Calculated properties

GaAs, (111) plane strained biaxially by +1.5%
functional: MS2
theoretical smallest direct gap: 0.671 eV
measured: unstrained GaAs (cubic, F-43m): band gap = 1.35 eV